| Compound | Method | Remark | Result |
|---|---|---|---|
| LaTe(100) on a hexagonal CdSe(11-20) substrate | r2SCAN+rVV10 | this method failed a lab check: work of separation | work of separation (WoS) 0.90 J/m2 |
| P-3m1 CaMg2As2(0001) on P-4m2 Ga2AsP(100) [zincblende (110)] | r2SCAN+rVV10 | - | work of separation (WoS) 0.89 J/m2; minimum atom–atom distance between film and substrate 2.46 Å; dipole potential step across the interface -1.34 eV |
| WP$_{2}$(111) on a BaMg$_{2}$As$_{2}$(0001) substrate | r2SCAN+rVV10 | this method failed a lab check: work of separation | work of separation (WoS) 1.24 J/m2 |
| trigonal Pr$_{2}$O$_{3}$(0001) on a ZnSe(111)A substrate | r2SCAN+rVV10 | - | work of separation (WoS) 1.33 J/m2; minimum atom–atom distance between film and substrate 2.01 Å; dipole potential step across the interface -0.90 eV |